Calculated properties

GGA-PBEsol gives Ti at the Σ3 (111)[1-10] symmetric tilt grain boundary of bcc Mo (area per solute atom of 0.69 nm²) (remark: the same calculation in r2SCAN missed its lab check) a solute binding energy at the most stable site relative to a substitutional site in bulk Mo, negative if bound of 0.18 eV.